Calculated properties

r2SCAN run on amorphous Ga-Zn oxide (Ga:Zn = 1:1), O atom (neighbours Ga at 1.85 Å (which has 4 O), Ga at 1.89 Å (3 O), Ga at 1.97 Å (5 O); 2.77 Å from the defect) at an O vacancy holding one H (charge 0; as H on metal; the missing O was bonded to 3 Ga; nearest metals Ga at 1.6 Å, Ga at 2.0 Å, Ga at 2.1 Å, Zn at 3.2 Å and Zn at 3.3 Å) (remark: not checked against measurements; a learned potential made the glass; it may ionize in a larger cell; this form is never the stable one in HSE06) finished: one-third of the trace of the ¹⁷O hyperfine tensor = -76.0 MHz, ¹⁷O HFC tensor principal value of least magnitude = -62.0 MHz, principal ¹⁷O hyperfine coupling constant of intermediate magnitude = -62.0 MHz, principal ¹⁷O hyperfine coupling constant of largest magnitude = -105 MHz
r2SCAN run on amorphous InGaZnO4 of low density (4.75 g/cm³), O atom (neighbours Zn at 1.88 Å (which has 3 O), Zn at 1.95 Å (4 O), In at 2.10 Å (3 O); 4.09 Å from the defect) at an O vacancy holding one H (charge 0; as H on metal; the missing O was bonded to 2 In and 1 Zn; nearest metals In at 2.1 Å, Zn at 2.2 Å, In at 2.4 Å, Ga at 3.1 Å and Ga at 3.8 Å) (remark: not checked against measurements; a learned potential made the glass; it may ionize in a larger cell; this form is never the stable one in HSE06) finished: one-third of the trace of the ¹⁷O hyperfine tensor = -98.0 MHz, ¹⁷O HFC tensor principal value of least magnitude = -84.0 MHz, principal ¹⁷O hyperfine coupling constant of intermediate magnitude = -85.0 MHz, principal ¹⁷O hyperfine coupling constant of largest magnitude = -126 MHz
LAK on r2SCAN geometries run on amorphous In-Ga-Zn oxide (In:Ga:Zn = 4:1:1), O atom (neighbours Ga at 1.91 Å (which has 5 O), Ga at 2.05 Å (4 O), In at 2.10 Å (5 O), In at 2.24 Å (6 O); 2.73 Å from the defect) at an O vacancy with one H 2.0 Å away (charge 0; as H on metal; the missing O was bonded to 3 In and 1 Zn; the metals nearest to the vacant site are In at 1.9 Å, Ga at 1.9 Å, In at 2.5 Å, In at 3.0 Å and Zn at 3.0 Å) (remark: not checked against measurements; a learned potential made the glass; the structure isn't a minimum in HSE06; it may ionize in a larger cell; this form is never the stable one in HSE06) finished: one-third of the trace of the ¹⁷O hyperfine tensor = -32.7 MHz, ¹⁷O HFC tensor principal value of least magnitude = -25.3 MHz, principal ¹⁷O hyperfine coupling constant of intermediate magnitude = -25.4 MHz, principal ¹⁷O hyperfine coupling constant of largest magnitude = -47.6 MHz
LAK on r2SCAN geometries run on amorphous phase of In-Ga-Zn-O with 2:1:2 cation stoichiometry, O atom (neighbours In at 2.08 Å (which has 4 O), Ga at 2.10 Å (4 O), Ga at 2.15 Å (5 O), In at 2.24 Å (6 O); 2.33 Å from the defect) at an O vacancy with one H 3.6 Å away (charge 0; as H on metal; the missing O was bonded to 1 In, 1 Ga and 1 Zn; the metals nearest to the vacant site are In at 1.9 Å, In at 2.0 Å, In at 2.1 Å, In at 3.3 Å and In at 3.8 Å) (remark: not checked against measurements; a learned potential made the glass; this form is never the stable one in HSE06) finished: one-third of the trace of the ¹⁷O hyperfine tensor = -32.9 MHz, ¹⁷O HFC tensor principal value of least magnitude = -20.8 MHz, principal ¹⁷O hyperfine coupling constant of intermediate magnitude = -21.0 MHz, principal ¹⁷O hyperfine coupling constant of largest magnitude = -56.9 MHz
r2SCAN run on amorphous phase of In-Ga-Zn-O with 1:1:2 cation stoichiometry, O atom (neighbours Ga at 1.86 Å (which has 3 O), Zn at 2.01 Å (4 O), Zn at 2.04 Å (4 O), Zn at 2.06 Å (4 O); H at 2.14 Å; 2.14 Å from the defect) at an O vacancy with one H 3.4 Å away (charge 0; as H on metal; the missing O was bonded to 2 Ga and 1 Zn; the metals nearest to the vacant site are Ga at 1.3 Å, Ga at 2.0 Å, Zn at 2.6 Å, Zn at 3.1 Å and Zn at 3.4 Å) (remark: not checked against measurements; a learned potential made the glass; this form is never the stable one in HSE06) finished: one-third of the trace of the ¹⁷O hyperfine tensor = -44.3 MHz, ¹⁷O HFC tensor principal value of least magnitude = -31.1 MHz, principal ¹⁷O hyperfine coupling constant of intermediate magnitude = -31.4 MHz, principal ¹⁷O hyperfine coupling constant of largest magnitude = -70.6 MHz
r2SCAN run on amorphous Ga-Zn mixed oxide with a molar Ga-to-Zn ratio of 2:1, O atom (neighbours Ga at 1.80 Å (which has 4 O), Ga at 1.94 Å (5 O), Ga at 1.97 Å (3 O); 2.9 Å from the defect) at an O vacancy with one H 3.0 Å away (charge 0; as H on metal; the missing O was bonded to 2 Ga and 2 Zn; the metals nearest to the vacant site are Ga at 1.9 Å, Zn at 2.1 Å, Ga at 2.1 Å, Zn at 3.2 Å and Ga at 3.2 Å) (remark: not checked against measurements; a learned potential made the glass; this form is never the stable one in HSE06) finished: one-third of the trace of the ¹⁷O hyperfine tensor = -33.3 MHz, ¹⁷O HFC tensor principal value of least magnitude = -23.4 MHz, principal ¹⁷O hyperfine coupling constant of intermediate magnitude = -23.5 MHz, principal ¹⁷O hyperfine coupling constant of largest magnitude = -53.1 MHz